HSE06 on r2SCAN geometries predicts that crystalline GaAs (F-43m) containing 6.25 Be_Ga impurities per hundred Ga sites (1.4×10²¹ cm⁻³) (regularly spaced neutral dopants, constrained to the pristine r2SCAN cell, no SO coupling) (remark: not checked against measurements) has a number of free holes per dopant of 1 and a calculated band gap of the undoped host of 1.300 eV.
r2SCAN-D4//ωB97X-D3(BJ) gives the gas-phase ion-pair formation e⁻ + RuCl2(OH) → RuCl(OH)⁺ + Cl⁻ + e⁻ (remark: not checked against measurements; a ground state's spin is unsure) a thermochemical threshold energy at 0 K of 8.35 eV.